Computed values

GGA-PBEsol gives Al1 Rb1 S2 in Ama2 (remark: doubtful) a mh* (harmonic average over directions) of 2.247 m_0.
optB86b-vdW predicts that a neutral missing Si atom (site 14 of 14) in Ge1 Si14 Sn1 in R3m (calculated in a cell of 48 atoms) has a calculated ε(lowest unoccupied) − ε(highest occupied) of 0.000 eV.